formula; space group; functional; result
trirutile O6Ta2V; -; r²SCAN+U; "mass density 8.09 g/cm³; energy relative to competing phases -60 meV per atom"
BaCuF4; Cmc21; DFT (r2SCAN); "mass density 5.33 g/cm³; energy relative to competing phases 0 meV per atom; E_coh 4.61 eV per atom"
Rb2CoPdF6; P4/mmm; r²SCAN+U; mass density 5.00 g/cm³
Cu2WS7; P21; r²SCAN+rVV10; "mass density 3.85 g/cm³; energy relative to competing phases 57 meV per atom; E_coh 4.17 eV per atom"